Computed values

formula	theory	remark	result
InAs₁₋ₓSbₓ (x = 0.0625)/AlAs₁₋ₓSbₓ (x = 0.875) interface, (001) orientation, at the in-plane lattice constant of AlAs₀.₁₂₅Sb₀.₈₇₅	HSE06 + SOC	-	CBM of the second layer relative to the first layer 1.37 eV; VBM of the first layer relative to the second layer -0.0615 eV; calculated E_g(first layer) 0.209 eV; calculated E_g(second layer) 1.52 eV
PbTiO₃/CaHfO₃ interface, (001) orientation, at the in-plane lattice constant of AgNbO₃	a dielectric-dependent hybrid + SOC	this method failed a lab check: barrier for electrons	CBM of the second layer relative to the first layer 2.87 eV
CaHfO₃/CaₓPb₁₋ₓHfO₃ (x = 0.5) interface, (001) orientation, at the in-plane lattice constant of KNbO₃	a dielectric-dependent hybrid + SOC	this method failed a lab check: barrier for electrons	CBM of the second layer relative to the first layer -0.935 eV
InP/InₓGa₁₋ₓAs (x = 0.4375) interface, (001) orientation, at the in-plane lattice constant of InP	HSE06 + SOC	-	CBM of the second layer relative to the first layer -0.303 eV; VBM of the first layer relative to the second layer -0.454 eV; calculated E_g(first layer) 1.38 eV; calculated E_g(second layer) 0.627 eV
AlAs₁₋ₓPₓ (x = 0.9375)/Al₀.₇₅Ga₀.₂₅As₀.₀₆₂₅P₀.₉₃₇₅ interface, (110) orientation, at the in-plane lattice constant of GaAs	HSE06 + SOC	-	CBM of the second layer relative to the first layer 0.128 eV; VBM of the first layer relative to the second layer -0.143 eV; calculated E_g(first layer) 2.02 eV; calculated E_g(second layer) 2.00 eV
Al0.5Ga0.5N/GaN on GaN(10−10)	HSE06 + SOC	-	CBM of the second layer relative to the first layer -0.504 eV; calculated E_g(first layer) 3.98 eV; calculated E_g(second layer) 3.22 eV
ZnS0.6875Se0.0625Te0.25/Zn0.5Mg0.5S0.5Se0.5 on ZnS0.6875Se0.0625Te0.25(001)	HSE06 + SOC	-	CBM of the second layer relative to the first layer 0.0908 eV; VBM of the first layer relative to the second layer 0.862 eV; calculated E_g(first layer) 2.28 eV; calculated E_g(second layer) 3.23 eV
β-(AlₓGa₁₋ₓ)₂O₃ (x = 0.375)/β-Al₀.₇₅In₀.₅Ga₀.₇₅O₃ interface, (2̄01) orientation, at the in-plane lattice constant of β-Ga₂O₃	a dielectric-dependent hybrid + SOC	-	CBM of the second layer relative to the first layer -0.359 eV; calculated E_g(first layer) 5.73 eV; calculated E_g(second layer) 4.97 eV
In₀.₃₇₅Al₀.₁₂₅Ga₀.₅Sb/AlₓGa₁₋ₓSb (x = 0.8125) interface, (001) orientation, at the in-plane lattice constant of In₀.₁₈₇₅Ga₀.₈₁₂₅Sb	HSE06 + SOC	-	CBM of the second layer relative to the first layer 0.498 eV; VBM of the first layer relative to the second layer 0.371 eV; calculated E_g(first layer) 0.519 eV; calculated E_g(second layer) 1.39 eV
Si/Si0.375Ge0.625 on Si0.25Ge0.75(001)	HSE06 + SOC	-	CBM of the second layer relative to the first layer 0.559 eV; VBM of the first layer relative to the second layer -0.318 eV; calculated E_g(first layer) 0.627 eV; calculated E_g(second layer) 0.869 eV
GaSb/AlAs₁₋ₓSbₓ (x = 0.6875) interface, (110) orientation, at the in-plane lattice constant of GaAs₀.₁₈₇₅Sb₀.₈₁₂₅	HSE06 + SOC	-	CBM of the second layer relative to the first layer 0.157 eV; VBM of the first layer relative to the second layer 0.692 eV; calculated E_g(first layer) 0.657 eV; calculated E_g(second layer) 1.51 eV
Si/Si₁₋ₓGeₓ (x = 0.90625) interface, (001) orientation, at the in-plane lattice constant of Si	HSE06 + SOC	-	CBM of the second layer relative to the first layer 0.343 eV; VBM of the first layer relative to the second layer -0.953 eV; calculated E_g(first layer) 1.12 eV; calculated E_g(second layer) 0.513 eV
CdTe/Hg₀.₅Mg₀.₅S₀.₂₅Te₀.₇₅ interface, (001) orientation, at the in-plane lattice constant of CdTe	HSE06 + SOC	-	CBM of the second layer relative to the first layer -0.365 eV; VBM of the first layer relative to the second layer 0.126 eV; calculated E_g(first layer) 1.27 eV; calculated E_g(second layer) 1.03 eV
Si/Si₀.₇₅Ge₀.₂₁₈₇₅Sn₀.₀₃₁₂₅ interface, (001) orientation, at the in-plane lattice constant of Si	HSE06 + SOC	-	CBM of the second layer relative to the first layer 0.0587 eV; VBM of the first layer relative to the second layer -0.360 eV; calculated E_g(first layer) 1.12 eV; calculated E_g(second layer) 0.821 eV
GaAs/AlAs₁₋ₓPₓ (x = 0.9375) interface, (110) orientation, at the in-plane lattice constant of GaAs	HSE06 + SOC	-	CBM of the second layer relative to the first layer -0.171 eV; VBM of the first layer relative to the second layer 0.884 eV; calculated E_g(first layer) 1.30 eV; calculated E_g(second layer) 2.02 eV
In0.25Ga0.75As0.25Sb0.75/GaAs0.0625Sb0.9375 on GaSb(001)	HSE06 + SOC	-	CBM of the second layer relative to the first layer 0.235 eV; VBM of the first layer relative to the second layer -0.0577 eV; calculated E_g(first layer) 0.323 eV; calculated E_g(second layer) 0.500 eV
β-(AlₓGa₁₋ₓ)₂O₃ (x = 0.625)/β-(AlₓGa₁₋ₓ)₂O₃ (x = 0.125) interface, (001) orientation, at the in-plane lattice constant of β-Al₁.₂₅Ga₀.₇₅O₃	a dielectric-dependent hybrid + SOC	-	CBM of the second layer relative to the first layer -1.03 eV; calculated E_g(first layer) 6.70 eV; calculated E_g(second layer) 5.49 eV
InP/Hg₀.₂₅Cd₀.₇₅S₀.₃₇₅Se₀.₆₂₅ interface, (110) orientation, at the in-plane lattice constant of InP	HSE06 + SOC	this method failed a lab check: barrier for electrons	CBM of the second layer relative to the first layer -0.519 eV
InₓAl₁₋ₓAs (x = 0.6875)/GaSb interface, (001) orientation, at the in-plane lattice constant of InAs	HSE06 + SOC	-	CBM of the second layer relative to the first layer 0.513 eV; VBM of the first layer relative to the second layer -0.652 eV; calculated E_g(first layer) 0.749 eV; calculated E_g(second layer) 0.610 eV
GaAs/ZnₓMg₁₋ₓSe (x = 0.5625) interface, (110) orientation, at the in-plane lattice constant of Ge	HSE06 + SOC	this method failed a lab check: barrier for electrons	CBM of the second layer relative to the first layer 0.178 eV
GaAs0.25P0.75/In0.0625Al0.9375As on In0.1875Ga0.8125P(001)	HSE06 + SOC	-	CBM of the second layer relative to the first layer -0.373 eV; VBM of the first layer relative to the second layer 0.0649 eV; calculated E_g(first layer) 2.02 eV; calculated E_g(second layer) 1.72 eV
In₀.₁₈₇₅Al₀.₃₇₅Ga₀.₄₃₇₅As/In₀.₂₅Ga₀.₇₅As₀.₈₁₂₅P₀.₁₈₇₅ interface, (001) orientation, at the in-plane lattice constant of GaAs	HSE06 + SOC	-	CBM of the second layer relative to the first layer -0.302 eV; VBM of the first layer relative to the second layer -0.133 eV; calculated E_g(first layer) 1.60 eV; calculated E_g(second layer) 1.17 eV
GaP/Al₀.₁₈₇₅Ga₀.₈₁₂₅As₀.₈₇₅P₀.₁₂₅ interface, (001) orientation, at the in-plane lattice constant of GaP	HSE06 + SOC	-	CBM of the second layer relative to the first layer -0.0776 eV; VBM of the first layer relative to the second layer -0.531 eV; calculated E_g(first layer) 2.22 eV; calculated E_g(second layer) 1.61 eV
MgₓZn₁₋ₓO (x = 0.25)/ZnO interface, (0001) orientation, at the in-plane lattice constant of GaN	HSE06 + SOC	-	CBM of the second layer relative to the first layer -0.338 eV; calculated E_g(first layer) 3.02 eV; calculated E_g(second layer) 2.46 eV
β-Al₀.₂₅In₀.₂₅Ga₁.₅O₃/β-(AlₓGa₁₋ₓ)₂O₃ (x = 0.25) interface, (2̄01) orientation, at the in-plane lattice constant of β-Al₀.₅Ga₁.₅O₃	a dielectric-dependent hybrid + SOC	-	CBM of the second layer relative to the first layer 0.296 eV; calculated E_g(first layer) 5.12 eV; calculated E_g(second layer) 5.55 eV
InₓGa₁₋ₓSb (x = 0.1875)/InₓAl₁₋ₓSb (x = 0.25) interface, (001) orientation, at the in-plane lattice constant of In₀.₁₂₅Al₀.₈₇₅Sb	HSE06 + SOC	-	CBM of the second layer relative to the first layer 0.759 eV; VBM of the first layer relative to the second layer 0.322 eV; calculated E_g(first layer) 0.327 eV; calculated E_g(second layer) 1.41 eV
Ge/Si₁₋ₓGeₓ (x = 0.5) interface, (001) orientation, at the in-plane lattice constant of Si₀.₂₅Ge₀.₇₅	HSE06 + SOC	-	CBM of the second layer relative to the first layer -0.293 eV; VBM of the first layer relative to the second layer 0.415 eV; calculated E_g(first layer) 0.704 eV; calculated E_g(second layer) 0.826 eV
InₓGa₁₋ₓP (x = 0.25)/Al₀.₈₁₂₅Ga₀.₁₈₇₅As₀.₁₂₅P₀.₈₇₅ interface, (110) orientation, at the in-plane lattice constant of GaP	HSE06 + SOC	-	CBM of the second layer relative to the first layer -0.261 eV; VBM of the first layer relative to the second layer 0.514 eV; calculated E_g(first layer) 1.80 eV; calculated E_g(second layer) 2.05 eV
InₓGa₁₋ₓAs (x = 0.1875)/In₀.₆₈₇₅Ga₀.₃₁₂₅As₀.₅P₀.₅ interface, (001) orientation, at the in-plane lattice constant of GaAs	HSE06 + SOC	-	CBM of the second layer relative to the first layer -0.0832 eV; VBM of the first layer relative to the second layer 0.111 eV; calculated E_g(first layer) 1.03 eV; calculated E_g(second layer) 1.06 eV
GaSb/Hg₀.₄₃₇₅Cd₀.₅₆₂₅S₀.₆₈₇₅Te₀.₃₁₂₅ interface, (110) orientation, at the in-plane lattice constant of InAs	HSE06 + SOC	this method failed a lab check: barrier for electrons	CBM of the second layer relative to the first layer -0.890 eV
K0.5Na0.5TaO3/SrZr0.75Hf0.25O3 on Ca0.5Pb0.5HfO3(001)	a dielectric-dependent hybrid + SOC	this method failed a lab check: barrier for electrons	CBM of the second layer relative to the first layer 1.82 eV
KTaO₃/SrSnO₃ interface, (001) orientation, at the in-plane lattice constant of SrSnO₃	a dielectric-dependent hybrid + SOC	this method failed a lab check: barrier for electrons	CBM of the second layer relative to the first layer 0.124 eV